HfVTiO6 (space group P3m1), at 5 GPa by DFT-LDA → theoretical bandgap energy 0.0 eV
PbGe2SiO8 (space group C2, no. 5), +1% uniaxial strain along [100], other dimensions held by optB88-vdW → theoretical bandgap energy 1.6 eV